According to optB88-vdW, LaPtGaO6 (P312) has a theoretical VBM–CBM gap of 0.0 eV.